DFT results

Within PBE, a (100) slab of LaAgAl3 (I4mm, tetragonal) (6.6 Å thick layer) is found to have a mean distance to the nearest neighbour of 2.736 Å, a distance between the film's outermost nuclei of 4.828 Å and a shortest distance between two atoms of 2.466 Å.